DFT (r2SCAN) gives SrCa4MgS6 (space group C2/m) (remark: doubtful) a me* of 0.44 m0.

DFT (r2SCAN) gives BaCdSeTe (space group R3m) a me* of 0.16 m0.

DFT (PBEsol) predicts that trigonal Yb₂O₂Se (space group P3̄m1) (at a pressure of 3 GPa) (remark: doubtful) has a me* of 0.41 m0.

r2SCAN+rVV10 predicts that hexagonal AlB₅N₅As (space group P6̄m2) has a me* of 0.09 m0.

WC predicts that orthorhombic cesium magnesium cadmium arsenide CsMg₃CdAs₃ (space group Pmm2) (remark: doubtful) has a me* of 0.14 m0.

DFT (PBEsol) gives monoclinic ZnCd₄Se₂Te₃ (space group Cm) (at the lattice parameters of ZnHg₄Se₂Te₃) (remark: doubtful: the gap is so narrow that the bands may be inverted) a me* of 0.05 m0.

DFT (r2SCAN) gives monoclinic beryllium magnesium mercury selenide BeMgHgSe₃ (space group Cm) a me* of 0.18 m0.

DFT (r2SCAN) gives orthorhombic sodium thallium indium chloride Na₂TlInCl₄ (space group Imma) (at the lattice parameters of Na₂TlInBr₄) a me* of 0.63 m0.

DFT (r2SCAN) gives tetragonal yttrium bismuth oxide YBiO₄ (space group I4₁/amd) (-1.6% (001) biaxial strain) a me* of 0.30 m0.

rev-vdW-DF2 gives Al2SeSCl2 (space group Pm) (+1.2% uniaxial strain along [010]) a me* of 0.32 m0.

hybrid DFT (HSE06) gives hexagonal ordered Mo₀.₅W₀.₅N₂ (space group P6̄m2) (+2% (112̄0) biaxial strain) a me* of 0.59 m0.

vdW-DF-C09 predicts that rhombohedral tin cadmium telluride SnCd₄Te₅ (space group R3m) has a me* of 0.14 m0.

DFT (r2SCAN) gives orthorhombic ordered Cs₀.₅K₁.₅S (space group Fmmm) a me* of 0.38 m0.

DFT (PBEsol) predicts that trigonal In₃AlP₃As (space group P3m1) (under biaxial strain of -2.25% in the (0001) plane, other dimensions fixed) has a me* of 0.08 m0.

DFT (LDA) gives triclinic C₂₂H₁₈O₂ (space group P1̄) (remark: doubtful) a me* of 6.76 m0.

rVV10 predicts that orthorhombic C₁₀H₆P₄O₄ (space group Fmmm) (remark: doubtful: the gap is so narrow that the bands may be inverted) has a me* of 0.16 m0.

HSE06+D3 gives orthorhombic CO (space group Pnma) (at a pressure of 0.5 GPa) a me* of 1.25 m0.

vdW-DF2 predicts that monoclinic C₁₀H₄Cl₂N₄Se₄ (space group P2₁/c) has a me* of 0.87 m0.

SCAN gives scheelite-type ScVO₄ (remark: doubtful) a me* of 3.48 m0.

DFT (PBEsol) predicts that CdHfN2 (space group I41/amd) has a me* of 0.21 m0.

hybrid DFT (HSE06) predicts that orthorhombic AlB₃N₄ (space group Amm2) has a me* of 0.61 m0.

DFT (r2SCAN) gives rhombohedral SrGeF (space group R3̄m) a me* of 0.09 m0.

DFT (r2SCAN) gives orthorhombic In₄CO₄ (space group Cmc2₁) a me* of 0.18 m0.

hybrid DFT (HSE06) predicts that tetragonal LiCdBN₂ (space group I4̄m2) has a me* of 0.47 m0.

DFT (r2SCAN) predicts that rhombohedral sodium scandium oxide NaScO₂ (space group R3̄m) (at the lattice parameters of NaYbO₂) has a me* of 1.43 m0.

DFT (LDA) predicts that orthorhombic ruthenium arsenide RuAs₄ (space group C222₁) (remark: doubtful: the gap is so narrow that the bands may be inverted) has a me* of 0.35 m0.

DFT (r2SCAN) gives rhombohedral indium gallium aluminum arsenide InGa₃Al₃As₇ (space group R3m) (-2.25% (0001) biaxial strain) a me* of 0.09 m0.

hybrid DFT (HSE06) predicts that monoclinic NaSnF₂Cl (space group P2₁/m) (remark: doubtful) has a me* of 0.73 m0.

DFT (LDA) gives triclinic C₆H₂₈N₆S₆Si₂ (space group P1̄) (remark: doubtful: the cell isn't fully relaxed) a me* of 2.12 m0.

DFT (PBEsol) gives Sr2PI (space group R-3m) a me* of 0.42 m0.

hybrid DFT (HSE06) predicts that orthorhombic K₄Cu₂AsSb (space group Amm2) (uniaxially strained by -2% along [100]) has a me* of 0.30 m0.

rev-vdW-DF2 gives monoclinic ordered GaSe₀.₂₅S₀.₇₅ (space group C2/m) (C2/m atomic arrangement with 50% mixed pairs) a me* of 0.17 m0.